Compound	System	Method	Remark	Indium-115 quadrupolar coupling C_Q [MHz]	EFG asymmetry parameter η
amorphous InGaZnO4 (cooled at 3 K/ps)	In atom (neighbours O at 2.16, 2.23, 2.26, 2.27 and 2.29 Å; H at 1.80 Å; nearest metal Ga at 3.17 Å; 1.8 Å from the defect) at an O vacancy holding one H (charge -1; as H on metal; the missing O was bonded to 3 In; nearest metals In at 1.6 Å, In at 2.1 Å, In at 2.2 Å, Ga at 2.9 Å and Ga at 3.5 Å)	r²SCAN	such values missed their lab check, which had only other elements; a learned potential made the glass; metals trap two of the electrons, and in HSE06 such forms are almost never as stable as charge +1; the sign means little, as η is near 1	-169	0.97